Computed values

InMnO3 (space group P63/mmc), at 3 GPa; PBEsol+DMFT; computed VBM–CBM gap: 1.2 eV